Calculated properties

NiAlS2 [I2_12_12_1] by HSE06 hybrid DFT → electronic part of the relative permittivity (ε_el) 6.37, index of refraction (n) 2.52, optical birefringence 0.023, sub-gap reflectivity R 0.187, α_e 10.9 Å³ per formula unit
K3YSi2O7 [P6_3/mmc] by r2SCAN meta-GGA (remark: has imaginary modes) → electronic part of the relative permittivity (ε_el) 2.61, index of refraction (n) 1.61, optical birefringence 0.011, sub-gap reflectivity R 0.055, α_e 17.0 Å³ per formula unit, wavenumber of the highest-lying longitudinal polar phonon 1107 1/cm
CaLaFeWO6 [P1] by HSE06 hybrid DFT → electronic part of the relative permittivity (ε_el) 4.82, index of refraction (n) 2.20, optical birefringence 0.029, sub-gap reflectivity R 0.140, α_e 16.7 Å³ per formula unit
NaOH [P2_1/m] by r²SCAN and r²SCAN+rVV10 (remark: has imaginary modes) → electronic part of the relative permittivity (ε_el) 2.29, index of refraction (n) 1.51, optical birefringence 0.052, sub-gap reflectivity R 0.042, α_e 2.09 Å³ per formula unit, wavenumber of the highest-lying longitudinal polar phonon 3780 1/cm; vs experiment: NaOH (orthorhombic, Cmcm): refractive index = 1.472 (at 589 nm, greatest principal value)
Ag2(NO3)Br [Pnma] by HSE06 hybrid DFT → electronic part of the relative permittivity (ε_el) 3.62, index of refraction (n) 1.90, optical birefringence 0.119, sub-gap reflectivity R 0.097, α_e 12.4 Å³ per formula unit
BaAg2Hg2O4 [P4/nbm] by HSE06 hybrid DFT → electronic part of the relative permittivity (ε_el) 4.93, index of refraction (n) 2.22, optical birefringence 0.137, sub-gap reflectivity R 0.144, α_e 22.3 Å³ per formula unit
Sr2AuSb [Fm-3m] by HSE06 hybrid DFT → electronic part of the relative permittivity (ε_el) 18.8, index of refraction (n) 4.33, optical birefringence 0.000, sub-gap reflectivity R 0.391, α_e 24.6 Å³ per formula unit
NbVO4 [P2_1/c] by HSE06 hybrid DFT → electronic part of the relative permittivity (ε_el) 5.94, index of refraction (n) 2.44, optical birefringence 0.069, sub-gap reflectivity R 0.175, α_e 9.65 Å³ per formula unit
BaZr(AsO4)2 [C2/m] by r2SCAN meta-GGA → electronic part of the relative permittivity (ε_el) 3.09, index of refraction (n) 1.76, optical birefringence 0.015, sub-gap reflectivity R 0.076, α_e 18.9 Å³ per formula unit, wavenumber of the highest-lying longitudinal polar phonon 958 1/cm
Bi2TeO6 [Cmce] by r2SCAN meta-GGA (remark: has imaginary modes) → electronic part of the relative permittivity (ε_el) 5.42, index of refraction (n) 2.33, optical birefringence 0.115, sub-gap reflectivity R 0.159, α_e 17.2 Å³ per formula unit, wavenumber of the highest-lying longitudinal polar phonon 774 1/cm
NaSr3RuO6 [R-3c] by r²SCAN and HSE06 → electronic part of the relative permittivity (ε_el) 4.16, ionic part of the relative permittivity 9.90, index of refraction (n) 2.04, optical birefringence 0.056, sub-gap reflectivity R 0.117, α_e 18.9 Å³ per formula unit
Ca3UO6 [P2_1/c] by r2SCAN meta-GGA → electronic part of the relative permittivity (ε_el) 3.87, ionic part of the relative permittivity 16.6, index of refraction (n) 1.97, optical birefringence 0.035, sub-gap reflectivity R 0.106, α_e 16.5 Å³ per formula unit